H-terminated InN(0001)-(2×2) with N adatoms, reaction H* + H* → H2(g) (recombinative desorption) at an adatom and the nearest rest atom (N-H and In-H), 1.30 nm² surface cell by r2SCAN+rVV10 => H-H distance at the transition state (a bond that the reaction forms) 0.91 Å, N-H distance at the transition state (a bond that the reaction breaks) 1.50 Å, In-H distance at the transition state (a bond that the reaction breaks) 2.71 Å, lower bound on the transition state's imaginary frequency 791 cm-1
hafnium disilicide (HfSi2) in Cmcm, #63, vacant Si site by RPBE + transition-state theory with r2SCAN vibrations (remark: the same calculation in r2SCAN missed its lab check on diffusion in compounds) => log10 of the defect's own diffusion coefficient in cm²/s at 300 °C (along c) -5.6
hydrogen-passivated silicon (001) 2×1 surface at −1.5% strain parallel to the surface, reaction H* + H* → H2(g) (recombinative desorption) at the two atoms of one dimer (Si-H and Si-H), 2.29 nm² surface cell by rev-vdW-DF2//r2SCAN+rVV10 (remark: r2SCAN+rVV10 missed its lab check on barriers) => activation barrier 2.52 eV, reverse barrier (from the adsorbed products) 0.63 eV
In-substituted wurtzite GaN (8.33% cation-site substitution), (0001) film, in-plane biaxial strain -3%, a single quasi-random Ga44In4N48 configuration by r²SCAN (remark: not checked against measurements) => static permittivity perpendicular to c (at fixed strain) 9.15, static permittivity along c (at fixed strain) 10.60
gaseous SbH2(OEt), name: ethoxodihydridoantimony by ωB97X-D3(BJ) => Sb-H distance (center to ligand) 1.714 Å, Sb-O distance 1.953 Å, H-Sb-H angle 90 degrees, H-Sb-O angle 96 degrees
bare W(110), S atom (in CH3O2S; bonded to 2 O and C, and to W of the surface) of reacted MeSO3H (split into CH3O2S (on W) and OH (on W)), coverage 0.88 per nm² by r2SCAN ΔSCF on r2SCAN+rVV10 geometries (remark: its lab check passed, but had no case like this; other products may be lower) => core-level S 2p3/2 binding energy (from the Fermi level, calibrated to one measured line) 166.45 eV
CH3N(C)CH2* + O* → CH3N(C)CH* + OH* on Ni(111) by rev-vdW-DF2 (remark: this method missed its lab check) => activation barrier from the separately adsorbed reactants 1.38 eV
the gas-phase dissociative electron attachment e⁻ + Pt(MeCp)Me → Pt(MeCp) + CH3⁻ by ωB97M-V//ωB97X-D3(BJ) (remark: not checked against measurements; a ground state's spin is unsure) => thermochemical threshold energy at 0 K 2.85 eV
wurtzite beryllium oxide in P6_3mc, #186, Ru interstitial by HSE => distance from the Ru atom to its nearest neighbour, Be (charge -2) 1.88 Å, distance from the Ru atom to its nearest neighbour, Be (charge -4) 1.90 Å
interstitial H in amorphous In-Ga-Zn oxide (In:Ga:Zn = 1:4:1), mean over samples, Fermi level at the conduction band minimum, against ½H2 by DD-PBE0 (remark: a learned potential made the glass; the activation energy is too high, to judge by measurements) => lowest formation energy plus long-range migration barrier (charge +1) 1.25 eV
self-trapped holes (a peroxide at charge +2) in amorphous Ga-Zn oxide (Ga:Zn = 1:2), on atoms within a few Å of an O site at the top of the valence band, originally bonded to Zn at 1.86 Å, Zn at 1.87 Å, Zn at 1.87 Å, Fermi level at the conduction band minimum, against the perfect film by HSE (remark: a learned potential made the glass; not checked against measurements, and a related check on crystals missed; one site in one model) => formation energy (charge +2) 4.90 eV
an N dangling bond (backed by two Si) near the interface of Si3N4 on the polar faces of Al0.25Ga0.75N, 3.3 Å into the amorphous Si3N4 from interface 2, the N face, (000-1), of Al0.25Ga0.75N against Si3N4, total charge 0, reaction: N• + H2 → N-H + H by RPBE (remark: one path at one site in one model; the released atom ends up bonded, not free; more than one step, with one saddle converged; not checked against measurements) => energy of the transition state relative to the neutral dangling bond alone and H2 in the gas 1.37 eV
an α-In2Se3-type monolayer of In2S3, at -1% biaxial strain, uniform polarization reversal at fixed lattice, starting with the fourfold metal below and sixfold above, s is the path length over all atoms by r2SCAN+rVV10 (remark: not checked against measurements) => energy relative to the start at s = 2.94 Å -54.6 meV per 5-atom cell, energy relative to the start at s = 3.35 Å -53.2 meV per 5-atom cell, energy relative to the start at s = 3.76 Å -24.0 meV per 5-atom cell, energy relative to the start at s = 4.29 Å 12.4 meV per 5-atom cell, energy relative to the start at s = 4.71 Å 17.2 meV per 5-atom cell, energy relative to the start at s = 5.22 Å 5.8 meV per 5-atom cell
HfZrO4 in Pc, vacancy of Hf next to a vacancy of O, polar orthorhombic phase, Hf and Zr in alternate (001) planes, charge -1, spin 1/2, on the O site with 2 Hf and 1 Zr at a mean 2.11 Å, about C1 symmetry, nucleus: Zr with 7 O at 2.04 to 2.29 Å, 2.1 Å from the atom with the most spin by PBEsol on HSE06 geometries (remark: this charge is never the stable one; the isotropic part is numerically unsure by about 3 MHz; the isotropic part lacks core polarization) => isotropic ⁹¹Zr hyperfine coupling a 10.2 MHz
one W atom on free-standing monolayer 1T-HfS2 with one S vacancy in the upper face by RPBE on r2SCAN+rVV10 geometries (remark: the same calculation in r2SCAN+rVV10 missed its lab check) => binding energy (at its deepest site, against the free atom, positive if bound) 4.31 eV, energy relative to the free atom (at the transition state for passing through) -2.18 eV, energy relative to an adatom on the pristine sheet (at its deepest site) -0.24 eV, energy relative to an adatom on the pristine sheet (at the transition state for passing through) 1.89 eV
beta-Ga2O3 in C2/m, Te on O's site, charge 0, on the O site with 3 Ga at 1.84 to 1.94 Å, atom: O with 4 Ga at 1.87 to 2.13 Å, 4.3 Å from the defect by r²SCAN => Bader charge of O (ground state) -1.31 e, change in the Bader charge of O (from the perfect crystal) 0.00 e
180° domain wall on (10-10) in wurtzite-type AlN containing a N vacancy, IDB*-type inversion domain wall (zigzag), defect in the +3 charge state, areal defect density 1/93 Å⁻², flat-wall migration by r2SCAN+rVV10 (remark: not checked against measurements) => barrier for the same area of wall without the defect 3.109 eV
Ruddlesden-Popper form of Ca3Hf2O7, (001) film at +2% biaxial strain, space group Cmc21, the ideal Ruddlesden-Popper cell's axes a ≤ b by r2SCAN+rVV10 (remark: not checked against measurements) => mean polar displacement of Hf along a 0.043 Å, mean polar displacement of Hf along b 0.043 Å, mean polar displacement of Hf along c 0.000 Å, ionic polarization from formal charges 14.1 μC/cm²
gaseous CoO2, name: cobalt dioxide by B2GP-PLYP-D3(BJ)//ωB97X-D3(BJ) (remark: not checked against measurements; the double hybrid and the other functionals disagree; lacks the spin-orbit correction) => anion vertical detachment energy 4.07 eV
amorphous Si3N4 with 4.3×10¹⁴ cm⁻² NH2 and 4.3×10¹⁴ cm⁻² NH, reaction [C5H7O2]* + MoO2Cl2 → Cl* + [C5H7O2]MoO2Cl at a full inhibitor layer of acetylacetone (enol) (bound by Hacac + NH2* → C5H7O2* + NH3; 3.4 per nm²), less one molecule per cell,, 1.16 nm² supercell, gas pressure 10 Pa by transition-state theory on r2SCAN+rVV10 (remark: not checked against measurements; its edge-sharing tetrahedra may be unusually reactive; one patch of a glass that a learned potential made; the slab has a lower form; with estimated vibrations) => log10 of the net rate per site in s⁻¹, ignoring competing reactions (250 °C) -17.8, log10 of the net rate per site in s⁻¹, ignoring competing reactions (400 °C) -14.2, log10 of the net rate per site in s⁻¹, ignoring competing reactions (550 °C) -11.8
gas-phase dissociative ionization e⁻ + Mo(tBu)Cl5 → MoCl5⁺ + tBu + 2 e⁻ by B2GP-PLYP-D3(BJ)//ωB97X-D3(BJ) (remark: not checked against measurements; the neutral has a lower form) => thermochemical threshold energy at 0 K 9.38 eV
C in Fd-3m, Ge on C's site at the intrinsic stacking fault on (111), charge 0 by r2SCAN (VASP) => Bader charge of Ge (on the site nearest the fault plane) 1.6 e, shortest Ge-C distance (on the site nearest the fault plane) 1.777 Å, displacement of Ge off its site (on the site nearest the fault plane) 0.01 Å, Bader charge of Ge (far from the fault) 1.6 e, shortest Ge-C distance (far from the fault) 1.768 Å, displacement of Ge off its site (far from the fault) 0.00 Å
bare (-111)-oriented monoclinic ZrO2 surface, ordered monolayer of the carboxylic acid C13H26O2 (R-COOH → RCOO* + H*, R = dodecyl, H* on a surface anion) by BEEF-vdW on rev-vdW-DF2 geometries (remark: this kind of calculation missed its lab check) => packing density with the lowest energy per molecule (out of 2.25 and 4.51) 2.25 molecules/nm²
polar orthorhombic HfO2 (S.G. 29, Pca21), 1.56% O site vacancies, uncompensated, fully relaxed Hf32O63 supercell by r2SCAN+rVV10 => mean Born effective charge of Hf 5.17 e, mean Born effective charge of O -2.63 e